amorphous silicon aluminum oxynitride (Al/(Si+Al) = 0.34, N/(N+O) = 0.59) / r²SCAN (remark: a learned potential made the glass) / static dielectric constant 8.44
amorphous Ge0.5Se0.39Si0.11 / r²SCAN (remark: a learned potential made the glass) / static dielectric constant 16.0
amorphous La50Ti31Hf19 oxide / r²SCAN (remark: a learned potential made the glass) / static dielectric constant 24.4
amorphous Hf0.77La0.18Ba0.05O1.86 / r²SCAN (remark: a learned potential made the glass) / static dielectric constant 19.3
amorphous silicon zirconium magnesium oxynitride (Zr/(Si+Zr+Mg) = 0.22, Mg/(Si+Zr+Mg) = 0.06, N/(N+O) = 0.36) / r²SCAN (remark: a learned potential made the glass) / static dielectric constant 8.98
amorphous boron silicon oxynitride (Si/(B+Si) = 0.5, N/(N+O) = 0.28) / r²SCAN (remark: a learned potential made the glass) / static dielectric constant 4.22
amorphous Si0.51B0.42Li0.07O1.69 / r²SCAN (remark: a learned potential made the glass) / static dielectric constant 3.96
amorphous Ta0.58Ti0.42O2.29 / r²SCAN (remark: a learned potential made the glass) / static dielectric constant 23.8
amorphous N49Si26B13H12 at 2.639 g/cm³ / r²SCAN (remark: a learned potential made the glass) / static dielectric constant 7.14
amorphous Zr50La40Hf10 oxide / r²SCAN (remark: a learned potential made the glass) / static dielectric constant 24.3
amorphous Si0.78Zr0.22Ox / r²SCAN (remark: a learned potential made the glass) / static dielectric constant 5.60
amorphous As33Ge30Te37 / r²SCAN (remark: a learned potential made the glass) / static dielectric constant 23.6
amorphous Te0.56Sb0.26Si0.18 / r²SCAN (remark: a learned potential made the glass) / static dielectric constant 22.9
amorphous La42Nb32Zr26 oxide / r²SCAN (remark: a learned potential made the glass) / static dielectric constant 21.7
amorphous Ta oxide / r²SCAN (remark: a learned potential made the glass) / static dielectric constant 22.4
amorphous silicon zirconium oxynitride (Zr/(Si+Zr) = 0.21, N/(N+O) = 0.71) / r²SCAN (remark: a learned potential made the glass) / static dielectric constant 10.7